DFT results

Crystal & System & Functional & Remark & ⁶⁹Ga isotropic hyperfine coupling [MHz] & Anisotropic part (A∥ − a_iso)/2 of the ⁶⁹Ga hyperfine interaction [MHz] \\
\hline
wurtzite GaN & Sc-vacancy pair (ScGa–VGa), charge -2, spin 1/2, about C1 symmetry, nucleus: Ga with 4 N at 1.92 to 1.96 Å, 1.92 Å from the atom with the most spin, the higher in isotropic coupling's size of 2 such & DD-PBE0 on HSE06 geometries & the isotropic part lacks core polarization & -98.6 & 0.98 \\